{"formula": "VTaCSe2", "sg": "P3m1", "case": "-0.75% biaxial strain in the (11-20) plane", "xc": "HSE06+D3(BJ)", "calculated band gap [eV]": 0.00}
{"formula": "chalcopyrite ZnSnAs2", "sg": "No. 122", "case": "(001) in-plane biaxial strain of +1%", "xc": "GW (G₀W₀@HSE06)", "calculated band gap [eV]": 0.65, "lab value": "unstrained ZnSnAs2 (I-42d): band gap 0.73 eV"}
{"formula": "Mn3ZnC", "sg": "No. 221", "case": "(110) in-plane biaxial strain of +2.4%", "xc": "BLYP", "calculated band gap [eV]": 0.00}
{"formula": "Ca3S2Se", "sg": "P-3m1", "case": "-1.2% biaxial strain in the (10-10) plane", "xc": "r2SCANh", "calculated band gap [eV]": 3.12}
{"formula": "Ti3Ir2NiZn3", "sg": "P-62m", "case": "on the lattice of Ti3Ir2NiAl3", "xc": "HSE06 hybrid DFT", "calculated band gap [eV]": 0.00}
{"formula": "RbAlPH", "sg": "P63mc", "case": "-1.5% biaxial strain in the (0001) plane", "xc": "SCAN", "calculated band gap [eV]": 2.41}
{"formula": "Ag4S3O3", "sg": "No. 1", "case": "(100) in-plane biaxial strain of +2%", "xc": "HSE06 hybrid DFT", "calculated band gap [eV]": 0.76}
{"formula": "Zr2NbAuN", "sg": "No. 123", "xc": "WC", "calculated band gap [eV]": 0.00}